Calculated properties

I loss from SiClI$_2$* to give SiClI* and I* on Si-terminated C49-TiSi$_2$(021) (a axis shortest, b axis longest) by harmonic transition-state theory on rev-vdW-DF2 (remark: this method missed its lab check on barriers; the surface itself rearranges; further bonds break past the saddle) -> log10 of the site-normalized backward rate constant in s⁻¹ at unit coverages, 300 °C 6.0
β-silicon carbide, silicon interstitial (Si$_\text{i}$), total spin moment of 0 μB in the +4 charge state and 1 μB in the +3 charge state by DFT-r2SCAN (remark: depends on the cell's size; such values missed their lab check) -> lattice relaxation energy in charge state +4, starting from the relaxed structure of charge state +3 0.14 eV, S$_{HR}$ in charge state +4, from the geometry of charge state +3 1.5, effective mode energy in charge state +4, one-dimensional +4/+3 configuration coordinate 69 meV, lattice relaxation energy in charge state +3, starting from the relaxed structure of charge state +4 0.13 eV, S$_{HR}$ in charge state +3, from the geometry of charge state +4 1.4, effective mode energy in charge state +3, one-dimensional +4/+3 configuration coordinate 61 meV
a-HfSiO$_4$, reaction Hf-O + CH3OH → Hf-OCH3 + H-O of one molecule with one Hf-O bond, one typical bond, r = 2.02 Å, θ(Hf–O–Hf) = 113°/147° to it, nearest neighbors of attacked Hf: 6 O, of leaving O: 3 Hf by r2SCAN on r2SCAN+rVV10 geometries (remark: the same calculation in r2SCAN+rVV10 missed its lab check on reaction energies; a learned potential made the glass; other bonds change too; the search is unsure in glasses with a metal; the attacked bond doesn't fully break) -> ΔE$_r$ with respect to the isolated gas molecule and the empty glass host (exothermic if < 0) 0.94 eV
oxygen vacancy with incorporated fluorine near the interface between amorphous HfO$_2$ and the amorphous Al$_2$O$_3$ beneath it, distance from interface 1 into the amorphous HfO$_2$: 1.9 Å by DFT-r2SCAN (remark: one site in one model; the defect moves or rebonds away from this site; a lower structure may be missing; a nearby site is lower; a lower state of another sort isn't counted; not checked against measurements) -> reaction energy of passivation with F$_2$ as the atomic reservoir, E$_F$ at midgap of amorphous HfO$_2$ (negative if exothermic) -4.01 eV, DFT reaction energy of HF passivation with 1/2 H$_2$ by-product, E$_F$ at mid-gap in amorphous HfO$_2$ (negative values exothermic) -1.19 eV
zinc-blende Si$_{0.5}$Ge$_{0.5}$, silver-for-silicon substitution (AgSi), an ordered alloy, charge -1, spin 1, about C3v symmetry, nucleus: Ge with 4 Si at 2.39 to 2.40 Å, 6.12 Å from the atom with the most spin, mean of 3 alike by r2SCAN on HSE06 geometries (remark: the ground state is unsure; the isotropic part lacks core polarization) -> a$_{iso}$(⁷³Ge) -3.62 MHz, anisotropic ⁷³Ge hyperfine coupling constant b (A∥ = a + 2b) -0.68 MHz
hexagonal La2O3 (space group P-3m1), Ti on La's site, net spin 1 μB at charge 0 and 0 μB at charge -1, in a metastable form at charge 0 by DFT-HSE06 (remark: the spin is unsure) -> (0/−1) CTL above the VBM 4.53 eV, (0/−1) CTL below the CBM 0.71 eV
(0001) surface of fluorinated α-Al$_2$O$_3$, 15.3 F atoms/nm², ligand transfer F* + TiCl4 → Cl* + TiFCl3, which hands Cl to a top Al atom (originally bonded to 3 O and 3 F; already with 2 Cl in place of as many F), surface unit cell of 1.37 nm² by r2SCAN+rVV10 (remark: the saddle may be that of another motion) -> ΔE$_{ZPE}$ for the barrier measured from the adsorbed state -0.03 eV, zero-point correction to the apparent activation barrier, measured from the separated reactants -0.02 eV
GB diffusion of Si in bcc W (along the Σ5(310)[001] STGB) by RPBE (remark: the same calculation in r2SCAN missed its lab check) -> E$_{segr}$ vs the solute in its ground-state site in bulk W (<0 = bound) -1.05 eV
amorphous Ga2O3, O atom (bonded to 2 Ga at 1.78 to 1.83 Å), defect-free, quenched sample 7 by LAK on r2SCAN geometries (remark: such values missed their lab check; a learned potential made the glass) -> ¹⁷O quadrupole coupling C_Q (eQV_zz/h) 4.56 MHz
amorphous InGaZnO$_4$ cooled from the melt at 3 K/ps, O atom (bonded to 2 In and 1 Zn; to 3 In and 1 Zn without the defect; 3.69 Å from the defect) at an O vacancy holding one H (charge -1; as H on metal; the missing O was bonded to 2 In and 2 Zn; nearest metals In at 1.7 Å, Zn at 1.9 Å, In at 2.1 Å, Zn at 2.4 Å and Ga at 3.4 Å) by HSE06 on r2SCAN geometries (remark: such values missed their lab check; a learned potential made the glass; it may ionize in a larger cell; metals trap two of the electrons, and in HSE06 such forms are almost never as stable as charge +1) -> ¹⁷O quadrupole coupling C_Q (eQV_zz/h) 4.95 MHz
polar orthorhombic (Pca21) Hf0.5Zr0.5O2 with Ba on 3.12% of the cation sites and compensating vacancies on 1.56% of the O sites, (001) film at -2% biaxial strain, one quasi-random Zr16Hf15BaO63 cell, lowest unconstrained path found for polarization reversal in 32 formula units by DFT-r2SCAN (remark: not checked against measurements) -> polarization switching barrier 29.7 meV per formula unit
rutile germania (space group P4$_2$/mnm), iron-for-germanium substitution (FeGe), lowest-energy structure taken separately for each charge by DD-r2SCAN (remark: not checked against measurements) -> relaxation volume for q = +1, E$_F$ at the VBM -0.3 Å3, ΔV$_{rel}$ (q = +1, E$_F$ = E$_C$) 8.0 Å3